Calculated properties

Task: estimate the r2SCAN+rVV10 result for the reaction HfCl4 → HfCl3* + Cl* (dissociative adsorption) on clean (111) surface of Al (1.10 nm² supercell) (remark: not checked against measurements).
Answer: adsorption energy before reaction (negative if bound) -0.88 eV and energy change on going from the separated reactants to the product -0.56 eV

Q: What does HSE06-D3(BJ)//r2SCAN+rVV10 give for the etch step (*Si)2(*SiH)SiH + HBr(g) → (*Si)2(*SiH)SiBr + H2(g) (HBr replacing H) on (2×1)-reconstructed Si(100) carrying one H on every dimer atom (1.18 nm² supercell) (remark: not checked against measurements)?
A: The adsorption energy before reaction (negative if bound) is -0.26 eV, the ΔE (separated reactants → separated products) is -0.94 eV, the energy of reaction from the isolated reactants to the adsorbed products, without desorption is -1.01 eV and the energy to desorb the gaseous product is 0.06 eV.

Task: estimate the rev-vdW-DF2//r2SCAN+rVV10 result for the reaction O-SiMe2(NMe2)* + NH2 → O-SiMe(NMe2)(CH2)* + NH3 (hydrogen abstraction by a radical; following O-H* + SiMe2(NMe2)2 → O-SiMe2(NMe2)* + HNMe2; the grafted Si is bonded to one O of the surface) on α-cristobalite SiO₂(101) terminated by 4.9 non-geminal single silanol groups per nm² (1.63 nm² supercell) (remark: not checked against measurements).
Answer: adsorption energy before reaction (negative if bound) -0.20 eV, energy of the separated products relative to the separated reactants -0.32 eV, energy of reaction from isolated reactants to adsorbed products, before any product desorbs -0.45 eV and desorption energy of the volatile product 0.12 eV

Task: estimate the rev-vdW-DF2//r2SCAN+rVV10 result for the reaction C2H4(g) → C2H4* (addition to dangling bonds; one C atom bonds to each site) at neighbouring atoms of two dimers in one row (bare Ge and bare Ge) on clean Si(001)-(2×1) (2.36 nm² supercell) (remark: not checked against measurements).
Answer: adsorption energy before reaction (negative if bound) -0.59 eV